First-principles data

Calculations on Ca2Rh [I4/mcm] with optB86b-vdW yield a near-Fermi-level density of states (DOS, window half-width ≈ 0.2 eV) of 0.587 states/eV per atom.
With DFT-HSE06, we obtain for the (010) face of MnAl2 [Fddd] (3.9 Å film) a near-Fermi-level density of states (DOS, window half-width ≈ 0.2 eV) of 0.459 states/eV per atom, a degree of spin polarisation around EF of -55.08 % and a maximum local spin moment of 3.784 μB.